DFT results

a-InGaZnO₄ at a low density of 5.24 g/cm³, O atom (bonded to 2 In and 2 Zn; 3.16 Å from the defect) at an O vacancy (charge 0; the missing O was bonded to 2 Ga and 1 Zn; nearest metals Ga at 1.4 Å, Ga at 1.6 Å, Zn at 2.2 Å, Ga at 3.3 Å and In at 3.3 Å) by r²SCAN (remark: not checked against measurements; a learned potential made the glass; with the core hole its sign may differ) => ΔE_B(O 1s, initial state) with respect to the pristine-film O average 0.18 eV, O 1s binding energy shift in the initial-state approximation, relative to the same atom without the defect 0.22 eV